Computed values

formula; theory; interface energy [J m-2]
GdSi2/β-Ga2O3(001) interface; r²SCAN; -2.90
ZrAl3/ZnO(0001) interface; r²SCAN; -3.31
CoSi/Si(001) interface, with Ga segregated at the interface; r²SCAN; 1.50
Ni3Sb/β-Ga2O3(100) interface; r²SCAN; 1.10
La5Si3/Si(111) interface, with Er segregated at the interface; r²SCAN; -0.24
AuIn2/BAs(001) interface; r²SCAN; 0.58
InBi on Cd2SeTe(001); r²SCAN; 0.18
K/ZnS(001) interface; r²SCAN; -1.58
TiB/CdSe(0001) interface; r²SCAN; 0.53
ScNi2Ga on AlN(0001); r²SCAN; 1.39
TiCu/N-terminated diamond(001) interface; r²SCAN; 1.64
Cr3Si/AlSb(001) interface; r²SCAN; 2.07
Pt3Sn on diamond(001); r²SCAN; 4.47
Y3Ge5/AlGaN2(10-10) interface; r²SCAN; 0.72
TaSi2/Si(110) interface, with Hf segregated at the interface; r²SCAN; 1.11
Ru on InP(001); r²SCAN; 0.32
Ni3Si/Si(001) interface, with Y segregated at the interface; r²SCAN; 0.23
NiGa on Ge(001); r²SCAN; 0.88
Mg2Au/CdZnTe2(001) interface; r²SCAN; 0.18
Mo3Si/diamond(111) interface; r²SCAN; 3.42
Sn/AlN(000-1) interface; r²SCAN; 1.85
PtAl2/InAlAs2(110) interface; r²SCAN; 0.77
ZrZn/AlN(0001) interface; r²SCAN; 1.78
TiRu/CdS(0001) interface; r²SCAN; 0.06
AuCu3/AlN(000-1) interface; r²SCAN; 1.92
Ta/ZnSe(110) interface; r²SCAN; 0.14
Zr2Ni/H-terminated diamond(001) interface; r²SCAN; 1.95
CaSi/ZnSe(110) interface; r²SCAN; -1.74
ZrCu5 on Ge(001); r²SCAN; 0.41
EuSi2/Si(001) interface, with Sn segregated at the interface; r²SCAN; 1.14
MgIn/AlN(000-1) interface; r²SCAN; 1.72
MoRh3/GaN(0001) interface; r²SCAN; 1.38